formula & symmetry & case & theory & average distance between the defect O and its 3 neighbouring Al atoms in a supercell of 64 lattice sites sampled at a single k-point [Å] & average distance between the defect Si and its 3 neighbouring As atoms in a supercell of 64 lattice sites sampled at a single k-point [Å] & total spin magnetic moment [μB] \\
\hline
zinc-blende AlAs & F-43m & O on As's site next to Si on Al's site, charge 0, C3v symmetry & r2SCAN & 1.897 & 2.446 & 0 \\